First-principles data

r²SCAN run on TiAgGe2 (space group P4/nmm) finished: K0 = 115 GPa